Calculated properties

PBEsol ΔSCF on r²SCAN+rVV10 geometries run on a-InGaZnO4 functionalized with OH at 6.9 groups/nm², surface Ga atom (bonded to 4 O, and to O of the adsorbate; 2.4 Å below the adsorbate-free surface's top heavy atom) beside reacted hexafluoroacetylacetone (enol) (split into C5HF6O2 (on Ga) and H (on O)), adsorption density 0.86 nm⁻² (remark: its lab check passed, but had no case like this; one small patch, and a learned potential made the glass; the surface is metastable, as it has a lower form; other products may be lower) finished: gallium 2p3/2 core-electron binding energy shift (ΔCEBE) from the same level in the substrate = 0.62 eV